DFT results

- HPbOI (No. 12), two-dimensional (2D) nanosheet, N = 2 layers: r2SCAN+rVV10 calculated energy gap 2.55 eV
- AuRbSeS2(100) surface (No. 15), d_slab = 12.1 Å: PBEsol calculated energy gap 1.37 eV